Simulation summary

* low-density a-InGaZnO4 (ρ = 4.75 g/cm³), Ga atom (neighbours O at 1.82, 1.83, 1.86 and 1.92 Å; nearest metal In at 2.97 Å; 4.2 Å from the defect) at an O vacancy (charge +1; the missing O was bonded to 1 In, 1 Ga and 1 Zn; nearest metals In at 1.7 Å, Zn at 1.9 Å, Ga at 2.7 Å, Zn at 2.9 Å and Zn at 3.6 Å): LAK on r2SCAN geometries (remark: a learned potential made the glass; this form is never the stable one in HSE06) s contribution to the local spin moment in the PAW sphere 0.004 electrons, p-orbital spin population in the atom's PAW sphere 0.004 electrons, l = 2 spin population in the atom's PAW augmentation sphere 0.001 electrons